crystal, space group, case, theory, remark, result
a-InGaO (In:Ga = 1:1), -, "O atom (bonded to 3 In and 1 Ga; 3.77 Å from the defect) at an O vacancy holding one H (charge +1; as H on metal; the missing O was bonded to 2 In and 2 Ga; nearest metals Ga at 1.6 Å, In at 2.2 Å, In at 2.3 Å, Ga at 2.6 Å and Ga at 3.6 Å)", HSE06 on r²SCAN geometries, such values missed their lab check; a learned potential made the glass, ¹⁷O quadrupole coupling C_Q (eQV_zz/h) -3.69 MHz
MgO, -, "Co substituting for Mg, N↑ − N↓ equivalent to 3 μB at q = 0 and 2 μB at q = -1", r²SCAN + one-dimensional multiphonon theory with HSE06 coupling, "other routes probably dominate; such values missed their lab check badly, and real capture can be far faster", σ_n(T = 300 K) for direct multiphonon capture of an electron at a defect of charge 0 6.5e-20 cm²
GaAs, -, "As vacancy defect next to Se substituting for As, N↑ − N↓ equivalent to 0 μB at q = +2 and 1 μB at q = +1", HSE06 hybrid DFT, one charge is never the lowest (negative U); the pair isn't bound at some charges, (+2/+1) thermodynamic transition level above the valence band edge 0.59 eV; (+2/+1) thermodynamic transition level below the conduction band edge 0.76 eV
neutral Si–O bond hydrolysis in SiF3–OSi(OH)3 (SiO2 cluster model) in water, -, "no additional explicit H2O molecules, 1 mol/L etchant, associative route", r²SCAN-D4/SMD//B3LYP-D4, this method missed its lab check, "free energy of the pre-reaction complex with respect to the isolated reactants at 25 °C 1.9 kJ/mol; relative Gibbs energy of TS1 (Si-O formation, 25 °C, separated reactants taken as zero) 21.3 kJ/mol; G_rel of the 1st intermediate (adduct, T = 25 °C, referenced to separated reactants) 17.2 kJ/mol; G_rel of the 2nd TS (H transfer, 25 °C, reference: reactants at infinite separation) 107.3 kJ/mol; ΔG of the second intermediate vs. separated reactants (adduct, 25 °C) 39.0 kJ/mol; ΔG‡ for Si-O bond cleavage via TS3 measured from the separated reactants at 25 °C 39.7 kJ/mol"
amorphous SiO2 with a surface Si-CH3 density of 4.1 nm⁻², -, "C atom (in C12H28HfO4; bonded to H, O and 2 C; one of 4 alike) of reacted Hf(OiPr)4 (split into C9H21HfO3 (on O) and C3H7O (on Si)), 0.34 nm⁻² coverage", PBEsol ΔSCF on r²SCAN+rVV10 geometries, "its lab check passed, but had no case like this; one small patch, and a learned potential made the glass; other products may be lower", "C 1s BE (vs. E_vac of the adsorbate-free surface, one-point calibration to experiment) 291.40 eV"
rutile SnO2, #136, "Mn substituting for Sn, charge 0, spin 3/2, about D2h symmetry, nucleus: Mn with 6 O at 1.94 to 1.96 Å, part of the defect and with the most spin", HSE06 hybrid DFT, "transition-metal guests' couplings missed their lab check; the orbital term is left out, and may be large", ⁵⁵Mn isotropic hyperfine coupling constant -127 MHz; axial hyperfine constant b(⁵⁵Mn) (A∥ = A_iso + 2b) 5.03 MHz
"monoclinic HfO2(001) after fluorination, with 7.6 F atoms/nm² in bridge sites", -, "C atom (in C2H5O; bonded to 2 H, O and C) of reacted Si(OEt)4 (split into C6H15O3Si (on Hf and O) and C2H5O (on Hf)), 0.95 nm⁻² coverage", HSE06 ΔSCF on r²SCAN+rVV10 geometries, "not checked against measurements; one of several forms of this termination; the surface is metastable, as it has a lower form; other products may be lower", "ΔE_B C 1s (ref. C bonded to 2 H, O and C in gaseous TEOS) -0.51 eV"
wurtzite ZnO with Na on 4.17% of the cation sites and B on 4.17% of the cation sites, -, "stress-free, one quasi-random Zn44Na2B2O48 cell, uniform polarization reversal through the layered hexagonal structure", DFT-LDA, the same calculation in r2SCAN+rVV10 missed its lab check; real films switch at far lower fields, "intrinsic coercive field from max. dE/dP along the path, forward switching 24.2 MV/cm; E_c,int from the path's maximum slope, backward direction 24.1 MV/cm"
clean Ru(0001), -, "band of the in-plane vibration of H bonded to three Ru (mixed with the bend of NH bonded to three Ru; 2 modes per cell) at the reacting site after the step NH2* → NH* + H* (earlier: NH2 is adsorbed alone), simulation cell of 1.0 nm²", r²SCAN+rVV10, the product may have lower forms, participation of the named motion in the band 66 %
gaseous Ga(SiCl3)Cl2, -, name: dichloro(trichlorosilyl)gallium, G0W0@ωB97X-D3(BJ)//ωB97X-D3(BJ), not checked against measurements, "vertical ionization energy from occupied level 2 (counted from the HOMO, degenerate levels as one) 11.9 eV; vertical ionization energy from occupied level 3 (counted from the HOMO, degenerate levels as one) 12.2 eV; vertical ionization energy from occupied level 4 (counted from the HOMO, degenerate levels as one) 12.6 eV; vertical ionization energy from occupied level 5 (counted from the HOMO, degenerate levels as one) 13.3 eV; vertical ionization energy from occupied level 6 (counted from the HOMO, degenerate levels as one) 14.2 eV; vertical ionization energy from occupied level 7 (counted from the HOMO, degenerate levels as one) 15.1 eV"
HfZrO4, #7, "O vacancy defect next to Mg substituting for Hf, 2Hf+1Zr-coordinated O site (mean 2.11 Å), net spin polarization 1 μB in the -1 charge state and 0 μB in the -2 charge state, -2 state taken in its metastable configuration", r2SCAN meta-GGA, such energies were too low in their lab check, vertical photoionisation energy for electron release from charge state -2 1.31 eV
TaC, #225, "Ar bound to the Ta vacancy, Ar adjacent to 6 C and 12 Ta", r2SCAN meta-GGA, -, Ar Bader charge -0.18 e; V_Bader(Ar) 13.3 Å3
the reaction CH2N* → HCN* + H* on Co/Si-terminated CoSi2(110), -, -, harmonic transition-state theory on rev-vdW-DF2, this method missed its lab check on barriers, log10 of the forward rate constant in s⁻¹ at 200 °C 2.2; log10 of the forward rate constant in s⁻¹ at 300 °C 4.1; log10 of the forward rate constant in s⁻¹ at 400 °C 5.4; log10 of the backward rate constant in site⁻¹ s⁻¹ at 300 °C and unit coverages 7.3
Hf0.5Zr0.5O2/SiO2 (IL)/Si(001), -, "O atom (bonded to 1 H at 0.97 Å, 1 Si at 1.68 Å and 1 Zr at 2.36 Å; bonded to the added H; 0.3 Å into the amorphous Hf0.5Zr0.5O2 from the SiO2/Hf0.5Zr0.5O2 interface nearest the channel's lower face) at interstitial H (charge +1; 1.0 Å into the amorphous Hf0.5Zr0.5O2 from the SiO2/Hf0.5Zr0.5O2 interface nearest the channel's lower face) in a stack", HSE06 ΔSCF, atoms' shifts narrowly missed their lab check; one small model of the interface, O 1s BE shift vs. the same atom without the defect 3.26 eV
interstitially dissolved F in the subsurface region of NiAl(110) terminated by Al and Ni, -, "most favorable subsurface site in the 2.15–4.3 Å depth range for the most weakly adsorbed atom at a coverage of 5.7 F atoms per nm² (4 per supercell), the rest left on the surface", rev-vdW-DF2, "this method missed its lab check on pure metals; metastable, as a structure with a displaced host atom lies over 1 eV lower", energy relative to adsorbed F 2.97 eV
a Si vacancy near the interface of HfO2 on Si(001), -, "0.3 Å into the Si from interface 2, the lower (001) face of Si against HfO2, at a site bonded to 2 O + 2 Si", r2SCAN meta-GGA, one site in one model; one charge is only metastable; includes a wider rearrangement of the stack; not converged with the cell's size; the same calculation in HSE06 missed its lab check, thermodynamic transition level ε(0/-2) relative to the Si valence band maximum 1.46 eV; thermodynamic transition level ε(-1/-2) relative to the Si valence band maximum 1.93 eV; thermodynamic transition level ε(-2/-3) relative to the Si valence band maximum 0.88 eV
the reactant complex of the gas-phase ligand exchange SiHCl2CH3 + Al(CH3)3 → SiHCl(CH3)2 + Al(CH3)2Cl, -, singlet, ωB97X-D3(BJ), -, Si–Cl separation for the bond that undergoes scission in the reaction 2.08 Å; Mayer bond order of the reaction's scissile Si–Cl bond 1.01; Al–C separation for the bond that undergoes scission in the reaction 1.97 Å; Mayer bond order of the reaction's scissile Al–C bond 1.02; r(Si–C) for the bond made in the reaction 3.60 Å; Mayer bond order of the Si–C bond formed in the reaction 0.02
tetragonal PbTiO3, -, "Mo interstitial, chemical potentials referenced to the elemental phases", HSE06 hybrid DFT, a lower state may be missing; a hybrid suits this metal reservoir poorly; not checked against measurements, formation energy in the 0 charge state with the Fermi level at the valence band maximum 3.99 eV
free pair of neutral technetium and osmium atoms, -, "head-on approach along the lowest potential curve found, at the stated c.m. energy", scalar-relativistic CCSD(T), "not checked against measurements; lacks spin-orbit coupling, which matters here; less sure, as one determinant describes the pair poorly", minimum approach distance at an energy of 1 eV 1.700 Å; minimum approach distance at an energy of 3 eV 1.647 Å
a-GaZnO (Ga:Zn = 5:1), -, "Ga atom (with a share of the trapped electrons; neighbours O at 1.88, 1.92 and 1.95 Å; nearest metal Ga at 2.49 Å; 4.66 Å from the defect) at interstitial H (charge -1; as a hydroxyl; nearest metals Ga at 2.4 Å, Ga at 2.5 Å, Ga at 2.6 Å, Ga at 2.6 Å and Ga at 2.9 Å)", LAK ΔSCF on r²SCAN geometries, "not checked against measurements; a learned potential made the glass; metals trap two of the electrons; includes a lasting rearrangement of the glass; without the cell's charged background, about 0.2 eV higher per unit of positive charge", Ga 2p XPS binding energy shift vs. the mean over Ga atoms in the defect-free film -0.17 eV
hydroxylated (0001) slab of hexagonal La2O3 bearing 10.0 OH per square nanometer of surface, -, "reaction O-H* + O-Ta(NtBu)(NEt2)2* → (O)2Ta(NtBu)(NEt2)* + HNEt2 (later ligand exchange; following O-H* + Ta(NtBu)(NEt2)3 → O-Ta(NtBu)(NEt2)2* + HNEt2; the grafted Ta is bonded to one O and one OH of the surface), surface supercell of 1.20 nm²", ωB97M-V//r²SCAN+rVV10, not checked against measurements; may be largely strain; other bonds change too, ΔE to the non-interacting products (reaction energy) 1.38 eV; reaction energy with products still adsorbed 0.18 eV; E_des of the gaseous product 1.21 eV
Si(100)(2×1) with two F atoms per dimer (one on each Si), -, "etch step F2(g) → 2 F (together on the site's own Sn), with the surface's Si-Sn parted, and Si-F formed, and Sn-F parted (the first reaction of F2 near the Sn-Si dimer bond of (*Si)2(*SiF)SnF; Sn in place of the reacting Si atom), in-plane cell area of 1.18 nm²", rev-vdW-DF2//r²SCAN+rVV10, not checked against measurements, E_ads = E(surface + reactant) − E(surface) − E(reactant) -0.14 eV; energy change on forming the product from the separated reactants -6.13 eV
TiAl3, I4/mmm, "D022 structure, in shear on (010) along [100], other stresses relaxed", r2SCAN meta-GGA, -, shear-induced dilatation at 1.4% shear strain 0.0 %; shear-induced dilatation at 3.5% shear strain 0.1 %; shear-induced dilatation at 7% shear strain 0.6 %; shear-induced dilatation at 10.5% shear strain 1.4 %; shear-induced dilatation at 14% shear strain 2.4 %; shear-induced dilatation at 17.5% shear strain 3.6 %
Mg3CdTe4, P-43m, "Ti on Mg's site, an ordered alloy, with the pure elements as reservoirs", r²SCAN+rVV10 with HSE06 band edges, not checked against measurements, energy of defect formation with the Fermi level at the gap centre 1.32 eV; most stable charge state with the Fermi level at midgap 0.00 e
"thermal ALD of TiSi2 on Si-terminated C49-TiSi2(021) (axes a < c < b) from TiF4, then SiH3CH3", -, "doses: 10 Pa for 2 s then 100 Pa for 10 s, with 5 s purges", a mean-field microkinetic model on r²SCAN+rVV10//rev-vdW-DF2 (worse than guessing on published processes), "this model missed its lab check; some by-products' volatility is assumed; saturation is unsure, as dense layers rebuild the surface; no growth of TiSi2, with solid C favoured; that may be false, as this functional puts deposition too far uphill; the outcome rests on a by-product's vapour pressure, which is very unsure", net Si growth per cycle at 400 °C 0.00 atoms/nm²; net Ti growth per cycle at 400 °C 0.00 atoms/nm²
SiC, F-43m, "O on Si's site at the intrinsic stacking fault on (111), charge 0, relative to its site in the bulk", HSE06 on r²SCAN geometries (VASP), not checked against measurements, site energy at 0.3 Å from the fault center toward the cation face (hexagonal stacking) -0.018 eV; relative defect energy ΔE at a hexagonal (h) site 2.2 Å from the fault mid-plane towards the anion-polar face 0.019 eV
β-Si3N4(0001) terminated with 6.0 NH2 and 6.0 NH groups per nm², -, "reaction N-SiMe(NMe2)2* + NH3 → N-SiMe(NH2)(NMe2)* + HNMe2 (co-reactant's ligand exchange; following N-H* + SiMe(NMe2)3 → N-SiMe(NMe2)2* + HNMe2; the grafted Si is bonded to one NH of the surface), simulation cell of area 1.50 nm²", transition-state theory on RPBE//r²SCAN+rVV10, r2SCAN+rVV10 missed its lab check on barriers, base-10 logarithm of the forward reaction rate (s⁻¹ per vacant site) for the gaseous reactant at 1 Torr and 100 °C -21.3; base-10 logarithm of the forward reaction rate (s⁻¹ per vacant site) for the gaseous reactant at 1 Torr and 200 °C -16.5; base-10 logarithm of the forward reaction rate (s⁻¹ per vacant site) for the gaseous reactant at 1 Torr and 300 °C -13.4; base-10 logarithm of the forward reaction rate (s⁻¹ per vacant site) for the gaseous reactant at 1 Torr and 400 °C -11.1
a-GaZnO (Ga:Zn = 1:1), -, "O atom (neighbours Ga at 1.87 Å (which has 4 O), Ga at 1.89 Å (4 O), Ga at 1.91 Å (3 O); 2.98 Å from the defect) at an O vacancy (charge 0; the missing O was bonded to 1 Ga and 2 Zn; nearest metals Ga at 1.4 Å, Zn at 1.5 Å, Zn at 1.8 Å, Ga at 3.3 Å and Ga at 3.4 Å)", HSE06 on r²SCAN geometries, such values missed their lab check; a learned potential made the glass, ¹⁷O quadrupole coupling C_Q (eQV_zz/h) 5.78 MHz; electric field gradient asymmetry parameter 0.13
ZnO, -, "N substituting for O next to Ag substituting for Zn, charge +3, spin 1/2, about Cs symmetry, nucleus: Zn with 4 O at 1.91 to 2.00 Å, 4.39 Å from the atom with the most spin, mean of 2 alike", HSE06 hybrid DFT, the isotropic part lacks core polarization, ⁶⁷Zn isotropic hyperfine interaction A_iso 2.04 MHz; b(⁶⁷Zn) (hyperfine convention A∥ = a + 2b) 0.14 MHz
clean Ni(111), -, "ordered monolayer of the phosphonic acid C11H26NO3P (R-PO(OH)2 → RPO3H* + ½ H2, R = 11-aminoundecyl), 3.85 × 10¹⁴ molecules/cm², 1 per cell", BEEF-vdW on rev-vdW-DF2 geometries, not checked against measurements, "per-molecule reaction energy ΔE_r (from the uncoated surface and gaseous reactant, ΔE_r < 0 favorable) -1.65 eV; work function Φ of the uncoated substrate 5.28 eV"
InP, #216, "periodically ordered alloy containing 1 Mg_In per 8 In lattice sites, F-43m In7MgP8 cell, zero net charge, [111] tensile loading, transverse and shear stresses relaxed", r2SCAN meta-GGA, not checked against measurements; earlier instabilities weren't tested, ideal tensile strength (first maximum of the true stress) 12.3 GPa; nominal tensile strain at the stress maximum 16.6 %; relative change in ideal tensile strength (ITS) compared with the undoped material -2.7 %
Sb_2/ZrN(100) (clean surface), -, no reaction with the surface, r²SCAN+rVV10, this method missed its lab check; the program warned about an electronic state, energy of the heaped or upright form relative to the flat-lying form 1.52 eV